DFT results

Crystal	Symmetry	System	Functional	Remark	Conduction band minimum below the vacuum level [eV]
VHfO4(100) surface	C2/m, #12	12.1 Å thick film	PBEsol	-	4.27
PtCs2H4(100) surface	P42/mnm, #136	9.1 Å thick film	vdW-DF3-opt1	-	1.57
SrBe2PAs	I4mm	(100) surface, 7.4 Å film	HSE03	doubtful: the cells may differ in a second way, such as a distortion that only some of them made, so their differences needn't come from the stated change	3.46
ScTaO4	Pmn21	(100) surface, 3.9 Å film	HISS+SOC	-	2.23